{"formula": "K2Fe2O(C2O4)2Cl2·4H2O", "sg": "Fdd2", "xc": "r²SCAN+SOC", "magnetic anisotropy constant [MJ/m³]": 0.028, "magnetic anisotropy energy [meV per magnetic atom]": 0.033}
{"formula": "intermetallic Sc3Zr2Fe2", "sg": "C2/m", "xc": "r²SCAN+SOC", "magnetic anisotropy constant [MJ/m³]": 0.15, "magnetic anisotropy energy [meV per magnetic atom]": 0.067}
{"formula": "niobium manganese germanide NbMnGe", "sg": "I4/mmm", "xc": "r²SCAN+SOC", "magnetic anisotropy constant [MJ/m³]": 0.53, "magnetic anisotropy energy [meV per magnetic atom]": 0.15, "magnetic anisotropy field [T]": 2.0, "magnetic hardness parameter": 1.23, "bound on the energy product [kJ/m³]": 88}
{"formula": "intermetallic V5Cr4Fe", "sg": "P4/mmm", "xc": "r²SCAN+SOC", "magnetic anisotropy constant [MJ/m³]": -0.059, "magnetic anisotropy energy [meV per magnetic atom]": -0.0047}